Simulation summary

According to PBEsol+SOC, FePt2Hg (P4/mmm) has a mean density of states in a window of roughly ±0.2 eV centred on EF of 0.690 states/eV per atom, a maximum atom-resolved spin moment of 3.014 μB and a maximum absolute local orbital moment of 0.057 μB.
According to HSE06, Co2Si (P-62m) has a mean density of states in a window of roughly ±0.2 eV centred on EF of 0.161 states/eV per atom, a spin polarisation in the vicinity of the Fermi level of -23.18 % and a maximum atom-resolved spin moment of 1.484 μB.
At the LDA (VWN) level, ScPd6Sb (P4/mmm) shows a mean density of states in a window of roughly ±0.2 eV centred on EF of 0.325 states/eV per atom.
According to LDA (VWN), CuO (P4_2/mmc) (+4.5% equibiaxial strain in (100)) has a mean density of states in a window of roughly ±0.2 eV centred on EF of 0.571 states/eV per atom and an avg. Fermi velocity vF of 2.870 10⁵ m/s.
At the MS2 level, ZnNi2Ga (Fm-3m) shows a mean density of states in a window of roughly ±0.2 eV centred on EF of 0.554 states/eV per atom and an avg. Fermi velocity vF of 5.726 10⁵ m/s.
At the GGA-PBEsol level, Ti3WPd2 (Cmmm) (at 3 GPa) shows a mean density of states in a window of roughly ±0.2 eV centred on EF of 0.926 states/eV per atom.
According to HSE06, CaCuCN (P4/nmm) has a mean density of states in a window of roughly ±0.2 eV centred on EF of 0.290 states/eV per atom.
According to HSE06, BaCuAs2 (R-3m) has a mean density of states in a window of roughly ±0.2 eV centred on EF of 0.466 states/eV per atom.
According to rev-vdW-DF2, TiSTe (P6_3mc) has a mean density of states in a window of roughly ±0.2 eV centred on EF of 0.489 states/eV per atom.
At the LDA (VWN) level, NbRhCo4 (F-43m) shows a mean density of states in a window of roughly ±0.2 eV centred on EF of 1.670 states/eV per atom, a spin polarisation in the vicinity of the Fermi level of -62.08 % and a maximum atom-resolved spin moment of 1.359 μB.
According to HSE06, MgYPdAg (R3m) (at the lattice parameters of MgLaPdAg) has a mean density of states in a window of roughly ±0.2 eV centred on EF of 0.538 states/eV per atom and an avg. Fermi velocity vF of 5.990 10⁵ m/s.
According to r2SCAN+rVV10, IrCuAl2 (Cmme) has a mean density of states in a window of roughly ±0.2 eV centred on EF of 0.074 states/eV per atom.
At the HSE06 level, ZrTi3O2S2 (P3m1) shows a mean density of states in a window of roughly ±0.2 eV centred on EF of 0.496 states/eV per atom.
According to HSE06, V2CuS4 (Imm2) (pressure: 10 GPa) has a mean density of states in a window of roughly ±0.2 eV centred on EF of 0.425 states/eV per atom.
According to HSE06, V5Fe (Cmmm) has a mean density of states in a window of roughly ±0.2 eV centred on EF of 0.733 states/eV per atom.
According to LDA, NbIrCo2 (P4/mmm) (-0.8% biaxial strain in the (110) plane) has a mean density of states in a window of roughly ±0.2 eV centred on EF of 0.856 states/eV per atom, an avg. Fermi velocity vF of 3.190 10⁵ m/s, an E(ε) − E(0) of 3.125 meV per atom and an avg. in-plane stress (+ = tension) of -4.882 GPa.
At the r2SCAN+D3(BJ)-ATM+SOC level, YZnSi (I41md) shows a mean density of states in a window of roughly ±0.2 eV centred on EF of 0.380 states/eV per atom.
At the optB88-vdW level, NbCu3 (I4/mmm) shows a mean density of states in a window of roughly ±0.2 eV centred on EF of 0.379 states/eV per atom and an avg. Fermi velocity vF of 4.011 10⁵ m/s.
According to WC, Nb5Mo3 (P4/mmm) (-1% equibiaxial strain in (100)) has a mean density of states in a window of roughly ±0.2 eV centred on EF of 0.752 states/eV per atom.
According to PBEsol+SOC, Sc3Ru2Tl (P4/mmm) (on the lattice of Sc3Ru2Al) has a mean density of states in a window of roughly ±0.2 eV centred on EF of 0.429 states/eV per atom.
At the SOGGA level, Sc4In2C (I4/mmm) (at the lattice parameters of Sc4In2O) shows a mean density of states in a window of roughly ±0.2 eV centred on EF of 1.046 states/eV per atom.
At the MS2 level, TaV3In2C2 (P3m1) shows a mean density of states in a window of roughly ±0.2 eV centred on EF of 0.643 states/eV per atom.
According to HISS, Mn2InB2 (Cmmm) has a mean density of states in a window of roughly ±0.2 eV centred on EF of 0.167 states/eV per atom.
At the OFR2 level, A15 V3Au shows a mean density of states in a window of roughly ±0.2 eV centred on EF of 1.692 states/eV per atom.